Simulation summary

1. monoclinic Ba₃Be₂O₅ [P2₁/c]: r2SCAN meta-GGA average volume per atom 16.6 Å3/atom
2. LiSrLaF6 [P3]: r2SCAN meta-GGA average volume per atom 13.1 Å3/atom
3. tetragonal Ag₁₂InZn₃ [P4/mmm]: r2SCAN meta-GGA average volume per atom 16.9 Å3/atom
4. triclinic Ag₂B₄O₇ [P1̄]: r2SCAN meta-GGA average volume per atom 10.5 Å3/atom
5. Ba2NiPuO6 [Fm-3m]: r2SCAN+U average volume per atom 14.2 Å3/atom
6. orthorhombic Al₂MgZn [Pnma]: r2SCAN meta-GGA average volume per atom 17.5 Å3/atom
7. monoclinic I₈Sn₃Tl₂ [C2/m]: r2SCAN+rVV10 average volume per atom 43.9 Å3/atom
8. tetragonal Ge₂HoRu₂ [I4/mmm]: r2SCAN meta-GGA average volume per atom 17.5 Å3/atom